Calculated properties

crystal, system, method, remark, stable charge q between the valence and conduction band edges of a-InGaZnO4 [e]
C on O's site near the interface of amorphous Al2O3 on amorphous InGaZnO4, 6.3 Å into the amorphous InGaZnO4 from interface 2, HSE06, one site in one model; shallow levels aren't counted; includes a wider rearrangement of the stack; a lower state of another sort isn't counted, 6